According to PBEsol, hexagonal Ru2Co (space group No. 194) has a density of states within about 0.2 eV of the Fermi level of 1.348 states/eV per atom, a spin polarisation near the Fermi level of 8.05 % and a largest spin moment on one atom of 0.767 μB.

According to PBEsol, BaCaCuAg (space group Amm2) has a resistivity at 300 K of 25.4 μΩ cm.

According to PBEsol, tetragonal Sr2MnO2Cl2 (space group No. 139) (ε_[001] = +1.6%, uniaxial) (remark: without LO-TO splitting) has a highest zone-center phonon of 514 cm-1.

According to HSE06, Ta2GaC MAX phase (space group No. 194) (+1.2% (0001) biaxial strain) has a density of states within about 0.2 eV of the Fermi level of 0.320 states/eV per atom, an energy relative to the unstrained cell of 4.225 meV/atom and a mean in-plane stress, positive in tension of 3.443 GPa.

According to PBEsol, orthorhombic TaPd5 (space group No. 65) (+1.6% (010) biaxial strain) has a lowest optical phonon at the zone centre (negative if imaginary) of 100.2 cm⁻¹.

According to PET-OMAD-S (machine-learned potential), monoclinic HgZn4SeTe4 (space group No. 8) (+0.75% (001) biaxial strain) has a volume of 28.1 Å³/atom.

According to PBEsol, tetragonal Ga2NAs (space group No. 115) has a volume of 16.3 Å³/atom.

At the PBEsol level, cubic Al4SbBi3 (space group No. 215) (remark: doubtful: the gap is so narrow that the bands may be crossed or inverted) shows a computed smallest direct gap of 0.108 eV.

At the SOGGA11 level, orthorhombic CsNa2SbSe2S2 (space group No. 42) shows an electron effective mass of 1.71 m_e.

According to MACE-MPA-0 (machine-learned potential), hexagonal Hf2TiMnAl3 (space group No. 183) (ε_[11-20] = -1%, uniaxial) (remark: without LO-TO splitting) has a highest zone-center phonon of 396 cm-1.

According to HSE06, Zr2S (space group P-3m1) has a density of states within about 0.4 eV of the Fermi level of 0.316 states/eV per atom.

At the r2SCAN+SOC level, orthorhombic TiNbWAg (space group No. 47) shows a computed band gap of 0.00 eV.

According to r2SCAN+D3(BJ)-ATM, HfTi3Ge2 (space group I4mm) has a computed band gap of 0.00 eV.

At the PBEsol level, tetragonal ordered K2Se0.5Te0.5 (space group No. 123) shows a static dielectric constant of 6.2.

According to r2SCAN+D3(BJ), trigonal Ti2Sn3S4Se6 (space group No. 156) has a volume of 23.4 Å³/atom.

According to r²SCAN, tetragonal TiMo7 (space group No. 123) (-1% (001) biaxial strain) (remark: without LO-TO splitting) has a highest zone-center phonon of 305 cm-1.

At the r2SCAN+rVV10 level, Ta2VCrCo2 (space group C2/m) shows a formation energy of -0.09 eV/atom.

According to PET-OMat-S (machine-learned potential), Cs2GaCl5 (space group I4mm) has a formation energy of -1.79 eV/atom.

At the PET-MAD-S 1.6 (machine-learned potential) level, tetragonal ScZnAsO (space group No. 129) shows a volume of 15.6 Å³/atom.

According to HSE06, hexagonal FrScTe2 (space group No. 194) has a computed smallest direct gap of 1.958 eV.

According to PBEsol, BeMgSn2Sb4 (space group I-42m) has a shear modulus (Hill average) of 21.21 GPa, a Young's modulus (Hill average) of 55.08 GPa, an elastic constant C11 of 68.91 GPa, an elastic constant C12 of 35.16 GPa, an elastic constant C13 of 36.24 GPa and an elastic constant C33 of 58.67 GPa.

At the r2SCAN+rVV10 level, rhombohedral Pt3Sn2Pb (space group No. 155) shows a formation energy of -0.51 eV/atom.

At the PBEsol level, tetragonal Rh4IrAl5 (space group No. 123) shows a formation energy of -1.06 eV/atom.

At the r²SCAN level, La5YAu4Ga2 (space group I4mm) shows a density of 9.031 g/cm³, a mean distance to the nearest neighbour of 3.193 Å, a lattice constant a of 5.272 Å, a lattice constant c of 22.63 Å and a mean distance from the Ga site to its 14 nearest neighbours of 3.442 Å.